First-principles data

According to r2SCAN+U, AlNiO₂ (#166) has a density ρ of 4.98 g/cm3, an energy relative to competing phases of 258 meV per atom and a Fermi-level density of states of 0.21 per eV per atom.
At the DFT-r2SCAN level, Pt₉Ca₂B₄ (#187) shows an E_form of -0.67 eV per atom.